Computed values

According to HSE06 on r2SCAN geometries, beryllium interstitial at the As-core 30-degree Shockley partial in GaAs (gallium arsenide) (No. 216) (Burgers vector 1/6⟨112⟩, line along ⟨110⟩, glide plane (111), core structure: glide set, with its core atoms paired along the line, one defect per 16.0 Å of line) (remark: the same calculation in r2SCAN missed its lab check in Si) has a defect–dislocation binding energy at E_F = E_V + 0.12 eV, positive for attraction of 0.76 eV and a defect–dislocation binding energy at E_F = E_V + 0.93 eV, positive for attraction of 2.04 eV.
According to DFT (r2SCAN), boron on the silicon site at the undissociated screw dislocation in SiC (No. 216) (Burgers vector 1/2⟨110⟩, line along ⟨110⟩, core structure: glide set, reconstructed with a double period, one defect per 12.3 Å of line) (remark: this method missed its lab check in Si) has a dislocation binding energy with the Fermi level at the middle of the band gap, positive if attractive, defect charge -1 in the bulk and +1 at the dislocation core of 1.35 eV, a binding energy to the dislocation in charge state +1 (positive = attractive) of 2.93 eV, a binding energy to the dislocation in charge state 0 (positive = attractive) of 1.80 eV and a binding energy to the dislocation in charge state -1 (positive = attractive) of 0.64 eV.
At the HSE06 on r2SCAN geometries level, Be interstitial at the 90° Shockley partial dislocation in Si (No. 227) (Burgers vector 1/6⟨112⟩, line along ⟨110⟩, glide plane (111), core structure: glide set, with the single-period reconstruction, one defect per 15.4 Å of line) (remark: the same calculation in r2SCAN missed its lab check; the clean core has a lower form, which was corrected for) shows a dislocation binding energy with the Fermi level at the middle of the band gap, positive if attractive, defect charge +1 in the bulk and 0 at the dislocation core of 1.01 eV, a binding energy to the dislocation in charge state +2 (positive = attractive) of 0.58 eV, a binding energy to the dislocation in charge state +1 (positive = attractive) of 0.73 eV and a binding energy to the dislocation in charge state 0 (positive = attractive) of 1.32 eV.
At the HSE06 on r2SCAN geometries level, Be_Ga at an a-type edge threading dislocation in GaN (gallium nitride) (No. 186) (Burgers vector 1/3⟨11-20⟩, line along [0001], glide plane (1-100), core structure: 8 ring, one defect per 10.4 Å of line) (remark: the same calculation in r2SCAN missed its lab check in Si) shows a defect–dislocation binding energy at E_F = E_V + 0.65 eV, positive for attraction of 2.39 eV and a defect–dislocation binding energy at E_F = E_V + 2.84 eV, positive for attraction of 1.87 eV.
At the DFT (r2SCAN) level, substitutional Se on the P site at the P-core 90° Shockley partial in InP (indium phosphide) (No. 216) (Burgers vector 1/6⟨112⟩, line along ⟨110⟩, glide plane (111), core structure: glide set, with the double-period reconstruction, one defect per 16.7 Å of line) (remark: this method missed its lab check in Si; includes the potential of a charged line, which depends on the cell) shows a defect–dislocation binding energy at E_F = E_V + 0.49 eV, positive for attraction of -0.14 eV and a defect–dislocation binding energy at E_F = E_V + 1.03 eV, positive for attraction of 0.81 eV.